Computed values

When cubic nickel platinum silicide NiPt3Si8 (Pm-3m, No. 221) (-1.2% (110) biaxial strain) is calculated with PBEsol (remark: doubtful), the n at 589 nm is 3.586 and the k (589 nm) is 2.187.